We ran ωB97X-D3(BJ) on the gas-phase protolysis Ni(CH2CHCH2)Cp + HCOOH → Ni(HCOO)Cp + CH3CHCH2 and found that its Ni-C distance (reacting bond in the first reactant) is 1.94 Å, its Ni-C Mayer bond order (reacting bond in the first reactant) is 1.96, its Hirshfeld charge on the Ni in the first reactant is 0.10 e, its H-O distance (reacting bond in the second reactant) is 0.97 Å and its H-O Mayer bond order (reacting bond in the second reactant) is 0.95.
When Sr2Bi3 (Pnna, No. 52) (r2SCAN structure, axes c < b < a) is calculated with LAK (remark: without dispersion, so weakly bound layers or chains may lie too far apart), the ballistic conductance per area (across the (111) plane) is 0.191 ×10¹⁵ S/m².
We ran r2SCAN on r2SCAN+rVV10 geometries on the reaction Si-CH3 + HBr → Si-Br + CH4 of one molecule with one Si-CH3 bond in organosilicate glass (SiCOH) with two methyl groups to three Si (modelled as Si27C18O45H54) (at one 1.85 Å bond picked for a low transition state, with the attacked Si bonded to 3 O and 1 C, and the leaving C to 3 H and 1 Si at angles of 110°, 111° and 112° to the bond) (remark: not checked against measurements; the glass is a bond-switching model) and found that its energy of the molecule beside the bond before it reacts (relative to the free gas and the empty glass) is -0.08 eV.
We ran rev-vdW-DF2 on the band of the bend of OH bonded to three Al (the lower in wavenumber of 2 such; 7 modes per cell) on chlorinated α-Al2O3(0001), with 5.1 terminal Cl and 5.1 bridging OH per nm² (1.4 nm² cell) (remark: such values missed their lab check in r2SCAN+rVV10; less sure, as it couples to atoms that were held) and found that its harmonic wavenumber (intensity-weighted mean) is 676 cm-1.
When an In atom (bonded to 5 O at 2.07 to 2.18 Å) (the lower in coupling of 2 such) in amorphous In-Ga-Zn oxide (In:Ga:Zn = 3:1:2) (defect-free, quenched sample 5) is calculated with r2SCAN meta-GGA (remark: such values missed their lab check, which had only other elements; a learned potential made the glass), the quadrupole coupling C_Q of ¹¹⁵In is 153 MHz and the field-gradient asymmetry η is 0.26.
When the α-PbO2-type polymorph of TiO2 with 1 substitutional Ba (Ti site) and 1 O vacancy per 12 TiO2 units (lowest arrangement found, stress-free, space group P1) is calculated with r2SCAN+rVV10 (remark: not checked against measurements; the α-PbO2-type cell is probably only metastable; the α-PbO2-type cell is partly reconstructed; the α-PbO2-type cell's phonons weren't tested), the mean bond length of Ti is 1.915 Å, the effective coordination number of Ti is 5, the mean bond length of Ba is 2.671 Å and the effective coordination number of Ba is 8.
When a 6-atom Al cluster on Ru(0001), with a full layer of H in fcc hollows (lowest form found, unreacted with the surface) is calculated with DFT (PBEsol) (remark: the same calculation in r2SCAN+rVV10 missed its lab check; a larger cell may hold a lower, longer shape; rests on an intact structure that is metastable against reacting with the surface), the binding energy per atom against isolated adatoms (positive if bound) is 0.58 eV, the energy to detach one atom as an isolated adatom is 0.76 eV, the energy per atom relative to the bulk metal is 0.13 eV, the binding energy per atom against free atoms (positive if bound) is 3.68 eV and the energy to split into adsorbed clusters of 3 and 3 atoms is 0.50 eV.
We ran RPBE on a Ni interstitial in NiAl (Pm-3m, No. 221) (remark: not checked against measurements) and found that its effective formation energy (stoichiometric crystal at 300 °C) is 3.60 eV.
We ran HSE06-D3(BJ) on r2SCAN+rVV10 geometries on a vdW heterojunction of 1L HfS2 on 1L H-MoTe2 with antiparallel AbA-AcB stacking order (sites lettered from the bottom, anions in capitals, strained to a common lattice) (remark: not checked against measurements; sensitive to the layer spacing, which this method didn't relax) and found that its energy relative to AbA BaC stacking is 117.48 meV per unit cell.
We ran RPBE//rev-vdW-DF2 on the Si-terminated HfSi(210) slab with SiH2N(CH3)2 adsorbed (bulk axes b < c < a) (remark: the same calculation in rev-vdW-DF2 missed its lab check) and found that its formation energy (against CH4(g), NH3(g), SiH4(g) and H2(g)) is 1.45 eV.
When (1-ethyl-1,4-cyclohexadiene)(ethylbenzene)ruthenium adsorbed on a full inhibitor layer of pyridine (bound by pyridine → C5H4N* + ½ H2; 4.5 per nm²) on bare TiN(100) slab (1.78 nm² cell, gas at 10 Pa) is calculated with transition-state theory on rev-vdW-DF2//r2SCAN+rVV10 (remark: not checked against measurements; its electronic state is in doubt; with estimated vibrations), the log10 of the equilibrium fractional coverage by the intact molecule, ignoring reactions (250 °C) is -10.9.
We ran r2SCAN+rVV10//rev-vdW-DF2 on the surface reaction NH3* + Cl* ⟶ NH2* + HCl* on the Mo(110) slab (remark: not checked against measurements) and found that its reaction energy (each species adsorbed separately) is 1.78 eV.
We ran transition-state theory with Eckart tunneling on PBE0-D3(BJ)//ωB97X-D3(BJ) on the gas-phase oxygen atom transfer reaction WOCl4 + CO → WCl4 + CO2 (remark: the same calculation in ωB97M-V missed its lab check on rates; part of the path wasn't followed, so the barrier may be higher; needs a change of spin, so may be far slower; a far lower saddle may exist; strong spin-orbit coupling is left out) and found that its log10 of the rate constant in cm³ molecule⁻¹ s⁻¹ (100 °C, singlet path, high-pressure limit) is -32.3, its log10 of the rate constant in cm³ molecule⁻¹ s⁻¹ (200 °C, singlet path, high-pressure limit) is -28.4, its log10 of the rate constant in cm³ molecule⁻¹ s⁻¹ (300 °C, singlet path, high-pressure limit) is -25.7 and its log10 of the rate constant in cm³ molecule⁻¹ s⁻¹ (400 °C, singlet path, high-pressure limit) is -23.9.
We ran r2SCAN-D4//ωB97X-D3(BJ) on electron-impact ion-pair formation from gas-phase AlCl(OH) giving Al(OH)⁺ and Cl⁻ (remark: not checked against measurements) and found that its thermochemical threshold energy at 0 K is 8.46 eV.
We ran PBE0-D3(BJ)//ωB97X-D3(BJ) on the gas-phase dissociative ionization e⁻ + SiH2(NCMe) → SiH(NCMe)⁺ + H + 2 e⁻ (NCMe: acetonitrile) (remark: not checked against measurements) and found that its thermochemical threshold energy at 0 K is 9.34 eV.
We ran HSE06 hybrid DFT on substitutional Os on the Ga site in wurtzite GaN (net spin 0 μB at charge +1 and 1 μB at charge 0) (remark: such barriers missed their lab check, and real ones can be far lower) and found that its classical capture barrier from the configuration-coordinate curves (electron capture at charge +1) is 0.03 eV, its Marcus capture barrier (electron capture at charge +1) is 0.03 eV, its classical capture barrier from the configuration-coordinate curves (hole capture at charge 0) is 2.11 eV and its Marcus capture barrier (hole capture at charge 0) is 1.94 eV.